First-principles data

compound  case  theory  net Bader charge of the reacting Cu atom at the TS [e]  net Bader charge of the reacting C atom at the TS [e]  net Bader charge of the reacting H atom at the TS [e]
bare Cu(111)  reaction RuCp2 → C10H9Ru* + H* (by C-H scission; RuCp2 = bis(cyclopentadienyl)ruthenium) at a full inhibitor layer of pyridine (bound by pyridine → C5H4N* + ½ H2; 4.7 per nm²), less one molecule per cell,, 1.48 nm² cell  r²SCAN+rVV10  0.17  -0.28  -0.06